[HSE06 hybrid DFT] one added water molecule (whole or as two hydroxyls) in amorphous In-Zn oxide (In:Zn = 1:1), mean over sites beside voids (remark: a learned potential made the glass; not checked against measurements, and a related check on crystals missed): energy as two hydroxyls less that as the whole molecule = -0.66 eV
[HSE06 hybrid DFT] water interstitial (H2O or 2 OH) in amorphous In-Ga-Zn oxide of atomic ratio In:Ga:Zn = 2:1:3, at a site beside a void where it rests at charge 0 as two hydroxyls, with O bonded to Zn at 2.16 Å, In at 2.19 Å, Zn at 2.29 Å, and O bonded to Zn at 2.02 Å, Zn at 2.16 Å, In at 2.16 Å (remark: a learned potential made the glass; not checked against measurements, and a related check on crystals missed; one site in one model): energy as two hydroxyls less that as the whole molecule = -1.23 eV
[HISS] water interstitial (H2O or 2 OH) in amorphous In-Ga-Zn oxide of atomic ratio In:Ga:Zn = 10:1:1, at a site beside a void where it rests at charge 0 as two hydroxyls, with O bonded to Zn at 2.11 Å, In at 2.16 Å, In at 2.26 Å, and O bonded to Zn at 2.10 Å, In at 2.14 Å, In at 2.39 Å (remark: a learned potential made the glass; not checked against measurements, and a related check on crystals missed; one site in one model; includes a lasting rearrangement of the glass): energy as two hydroxyls less that as the whole molecule = -1.00 eV
[HSE06 hybrid DFT] water interstitial (H2O or 2 OH) in amorphous In-Ga-Zn oxide of atomic ratio In:Ga:Zn = 2:3:1, at a site beside a void where it rests at charge 0 as two hydroxyls, with O bonded to Ga at 1.85 Å, Ga at 2.09 Å, and O bonded to Ga at 1.91 Å, Zn at 2.09 Å (remark: a learned potential made the glass; not checked against measurements, and a related check on crystals missed; one site in one model): energy as two hydroxyls less that as the whole molecule = -0.59 eV
[HSE06 hybrid DFT] one added water molecule (whole or as two hydroxyls) in amorphous InGaZnO4 of low density (4.75 g/cm³), mean over sites beside voids (remark: a learned potential made the glass; not checked against measurements, and a related check on crystals missed): energy as two hydroxyls less that as the whole molecule = -0.46 eV
[HISS] one added water molecule (whole or as two hydroxyls) in amorphous In-Ga-Zn oxide (In:Ga:Zn = 1:3:6), at a site beside a void where it rests at charge 0 as two hydroxyls, with O bonded to Zn at 2.01 Å, Zn at 2.22 Å, In at 2.28 Å, and O bonded to Ga at 2.06 Å, In at 2.17 Å, In at 2.20 Å (remark: a learned potential made the glass; not checked against measurements, and a related check on crystals missed; one site in one model): energy as two hydroxyls less that as the whole molecule = -0.69 eV
[DD-PBE0] water interstitial (H2O or 2 OH) in amorphous In-Ga-Zn oxide of atomic ratio In:Ga:Zn = 5:1:3, at a site beside a void where it rests at charge 0 as two hydroxyls, with O bonded to In at 2.15 Å, In at 2.31 Å, and O bonded to Zn at 2.25 Å, In at 2.35 Å, In at 2.42 Å (remark: a learned potential made the glass; not checked against measurements, and a related check on crystals missed; one site in one model; includes a lasting rearrangement of the glass): energy as two hydroxyls less that as the whole molecule = -1.21 eV
[HISS] one added water molecule (whole or as two hydroxyls) in amorphous In-Ga-Zn oxide (In:Ga:Zn = 3:1:1), at a site beside a void where it rests at charge 0 as two hydroxyls, with O bonded to In at 2.15 Å, In at 2.19 Å, In at 2.23 Å, and O bonded to Ga at 2.14 Å, In at 2.25 Å, In at 2.32 Å (remark: a learned potential made the glass; not checked against measurements, and a related check on crystals missed; one site in one model): energy as two hydroxyls less that as the whole molecule = -0.85 eV
[r2SCAN meta-GGA] one added water molecule (whole or as two hydroxyls) in amorphous In-Zn oxide (In:Zn = 1:3), mean over sites beside voids (remark: a learned potential made the glass; not checked against measurements, and a related check on crystals missed; the sites that gave a value needn't be typical): energy as two hydroxyls less that as the whole molecule = -0.46 eV
[HSE06 (relaxed in HSE06)] water interstitial (H2O or 2 OH) in amorphous In-Ga-Zn oxide of atomic ratio In:Ga:Zn = 1:3:2, at a site beside a void where it rests at charge 0 as two hydroxyls, with O bonded to Ga at 1.94 Å, In at 2.32 Å, and O bonded to Ga at 1.89 Å, In at 2.17 Å (remark: a learned potential made the glass; not checked against measurements, and a related check on crystals missed; one site in one model): energy as two hydroxyls less that as the whole molecule = -0.17 eV
[DD-PBE0] one added water molecule (whole or as two hydroxyls) in amorphous In-Zn oxide (In:Zn = 1:5), at a site beside a void where it rests at charge 0 as two hydroxyls, with O bonded to Zn at 1.98 Å, Zn at 2.01 Å, In at 2.25 Å, and O bonded to Zn at 1.98 Å, In at 2.24 Å (remark: a learned potential made the glass; not checked against measurements, and a related check on crystals missed; one site in one model): energy as two hydroxyls less that as the whole molecule = -0.86 eV
[r2SCAN meta-GGA] water interstitial (H2O or 2 OH) in amorphous In-Ga-Zn oxide of atomic ratio In:Ga:Zn = 3:1:2, at a site beside a void where it rests at charge 0 as two hydroxyls, with O bonded to Ga at 1.86 Å, Zn at 2.02 Å, and O bonded to In at 2.11 Å, In at 2.33 Å (remark: a learned potential made the glass; not checked against measurements, and a related check on crystals missed; one site in one model): energy as two hydroxyls less that as the whole molecule = -0.61 eV
[DD-PBE0] one added water molecule (whole or as two hydroxyls) in amorphous Ga-Zn oxide (Ga:Zn = 1:5), at a site beside a void where it rests at charge 0 as two hydroxyls, with O bonded to Ga at 1.89 Å, Zn at 1.98 Å, and O bonded to Zn at 1.95 Å, Zn at 2.02 Å, Zn at 2.11 Å (remark: a learned potential made the glass; not checked against measurements, and a related check on crystals missed; one site in one model): energy as two hydroxyls less that as the whole molecule = -1.48 eV
[DD-PBE0] one added water molecule (whole or as two hydroxyls) in amorphous Ga-Zn oxide (Ga:Zn = 1:1), at a site beside a void where it rests at charge 0 as two hydroxyls, with O bonded to Zn at 1.93 Å, Zn at 2.00 Å, Zn at 2.10 Å, and O bonded to Zn at 1.90 Å (remark: a learned potential made the glass; not checked against measurements, and a related check on crystals missed; one site in one model): energy as two hydroxyls less that as the whole molecule = -0.06 eV
[HSE06 hybrid DFT] one added water molecule (whole or as two hydroxyls) in amorphous In-Ga oxide (In:Ga = 2:1), at a site beside a void where it rests at charge 0 as two hydroxyls, with O bonded to Ga at 1.88 Å, Ga at 1.98 Å, and O bonded to In at 2.14 Å, In at 2.20 Å (remark: a learned potential made the glass; not checked against measurements, and a related check on crystals missed; one site in one model): energy as two hydroxyls less that as the whole molecule = -0.15 eV
[DD-PBE0] one added water molecule (whole or as two hydroxyls) in amorphous In-Zn oxide (In:Zn = 1:2), mean of void-adjacent sites (remark: a learned potential made the glass; not checked against measurements, and a related check on crystals missed): energy as two hydroxyls less that as the whole molecule = -0.68 eV